Computed values

Within HSE06, tungsten in an interstitial position (W_i) in CuAu-ordered Ga0.5Al0.5As [P-4m2] (ordered alloy) (remark: a lower state may be missing; this method missed its lab check) is found to have a lowest stable charge of 0.00 e.
Substitutional tantalum on the yttrium site (TaY) in rhombohedral YOF [R-3m] was studied in HSE06 (remark: the carriers may be the host's own; a charge may not be stable; a further charge may be stable), where its lowest stable charge equals -3 e.